Calculated properties

substrate-free HfO$_{2}$ film with a thickness of 6 cation layers, cut parallel to the (100) plane of the polar Pca21 crystal, polar axis: c, surface substitution: one O by 2 Cl, substitutions per face: 1, cell area: 25 Å² by LDA on r2SCAN+rVV10 geometries (remark: not checked against measurements) -> specific surface energy (mean of both faces, relative to the crystal and free HCl and H2O at 0 K) 1.07 J/m^2, total energy referenced to the monoclinic (P21/c) bulk crystal and isolated HCl and H$_{2}$O at T = 0 K 329.5 meV per cation, bulk energy difference ΔE, parent phase minus monoclinic (P21/c) phase 48.6 meV per cation, substitution energy per O replaced with 2 Cl, relative to the clean slab, with HCl as reactant and H$_{2}$O as by-product (negative if exothermic) -1.330 eV, abs. face-to-face vacuum-level offset 0.00 eV
substrate-free Hf$_{0.5}$Zr$_{0.5}$O$_{2}$ film with a thickness of 6 cation layers, cut parallel to the (100) plane of the polar Pca21 crystal, polar axis: c, ordering: alternate Hf/Zr planes, surface substitution: O → NH, count on each face: 2 per 26 Å² cell by PBEsol on r2SCAN+rVV10 geometries (remark: not checked against measurements) -> specific surface energy (mean of both faces, relative to the crystal and free NH3 and H2O at 0 K) 2.76 J/m^2, total energy referenced to the monoclinic (P21/c) bulk crystal and isolated NH$_{3}$ and H$_{2}$O at T = 0 K 787.8 meV per cation, bulk energy difference ΔE, parent phase minus monoclinic (P21/c) phase 55.2 meV per cation, total-energy change per substitution of NH for O on the bare film, with uptake of NH$_{3}$ and release of H$_{2}$O (negative when energetically favoured) 0.969 eV
m-ZrO$_{2}$ (111) slab in vacuum (P21/c, 5 cation layers), adsorbate density 3 NH$_{3}$/49 Å² on each face by r2SCAN+rVV10 (remark: not checked against measurements) -> specific surface energy (mean of both faces, relative to the crystal and free NH3 at 0 K) 0.46 J/m^2, E − E$_{ref}$ (ref.: bulk monoclinic P21/c with isolated NH$_{3}$ at 0 K) 141.9 meV per cation, total-energy change on adsorption per NH$_{3}$ added to the pristine slab (negative if stabilizing) -1.135 eV